Simulation summary

At the mBJ level, Na2CaSnO4 (space group C2/m) (remark: doubtful) shows a calculated bandgap energy of 0.1 eV.